Task: estimate the r²SCAN result for the (100) surface of CoNi2Au3Sn6 [C2/m] (19.0 Å film).
Answer: E_surf 1.17 J m⁻²

Task: estimate the r²SCAN result for the (110) B2 TiRu surface [Pm-3m] (6.5 Å film).
Answer: E_surf 2.82 J m⁻²

Q: What does r2SCAN+SOC give for the (110) Ta2NbWC4 surface [P4mm] (6.6 Å film) (remark: doubtful: it includes the strain energy of another functional's geometry)?
A: The E_surf is 1.54 J m⁻².

Task: estimate the r2SCAN+rVV10 result for the (11-20) ordered Mg0.5Hg0.5I surface [R-3m] (12.3 Å film) (remark: doubtful: it includes the strain energy of another functional's geometry).
Answer: E_surf 0.15 J m⁻²

Task: estimate the PBEsol result for the (110) surface of Mg2SeTe [I-42d] (8.8 Å film).
Answer: E_surf 0.42 J m⁻²

Q: What does optPBE-vdW give for the (100) Mg2Ir2Al surface [Immm] (3.9 Å film)?
A: The E_surf is 1.76 J m⁻².

Q: What does PET-OMat-S (machine-learned potential) give for the (100) NaBeP surface [P4/nmm] (7.5 Å film)?
A: The E_surf is 0.52 J m⁻².

Task: estimate the PBEsol result for the (10-10) TiCu2Al surface [P6_3/mmc] (7.1 Å film).
Answer: E_surf 2.44 J m⁻²